Computed values

CaPdZnGa in R3m by SevenNet-0 (machine-learned potential) -> modulus of rigidity (Hill average) 17.37 GPa, E_VRH 47.31 GPa, single-crystal elastic constant C11 115.4 GPa, single-crystal elastic constant C12 77.75 GPa, single-crystal elastic constant C13 33.30 GPa, single-crystal elastic constant C33 56.16 GPa
Ca2CdO3 in P-3m1, chlorine on the oxygen site (next to 3 Ca and 3 Cd), 1 in 12 by AM05 (remark: doubtful: the moment doesn't fit the electron count, so bands are partly filled on this k-mesh) -> M_tot per cell 0.556 μ_B, largest local spin magnetic moment μ_spin 0.066 μ_B
HfTiSi4 in Pmma, neutral silicon-site vacancy (site 1 of 4), 48-atom cell by r²SCAN+D3(BJ)-ATM -> N(E) within ~0.4 eV of EF 0.236 states/eV per atom
Zr4CoPd in P4/mcc by optPBE-vdW -> N(E) within ~0.4 eV of EF 1.162 states/eV per atom
Hf2WTiO8 in Pm, chlorine on the oxygen site (site 6 of 8), 1 in 16 by BEEF-vdW -> largest local spin magnetic moment μ_spin 1.811 μ_B
CoFCl in P21/m by sX-LDA -> computed band-gap energy 5.64 eV
Y2Sb in P4/nmm, (100) face, 6.6 Å film by LDA (remark: doubtful: it includes the strain energy of another functional's geometry) -> surface energy γ 1.23 J/m^2
Ag5Cu in P4/mmm, neutral Ag interstitial, 24-atom cell, Cu-rich by HSE06 (remark: doubtful: it includes the strain energy of another functional's geometry) -> energy of formation 2.44 eV
TiIr2RhAl4 in R-3m, (11-20) face, 6.4 Å film by HISS (remark: not the ground state) -> N(E) within ~0.2 eV of EF 0.251 states/eV per atom, spin polarization around the Fermi energy 16.48 %, largest local spin magnetic moment μ_spin 1.150 μ_B
Hf2TaSe6 in R-3 by HSE12 -> N(E) within ~0.4 eV of EF 0.294 states/eV per atom
MgLaRu2Ge2 in P4mm, copper on the ruthenium site, 1 in 8 by HSE06 -> N(E) within ~0.4 eV of EF 0.398 states/eV per atom
Ba2MgZn3Al4 in P-4m2, neutral Al vacancy (site 1 of 3), 30-atom cell, from the pure elements by PBEsol -> energy of formation 1.34 eV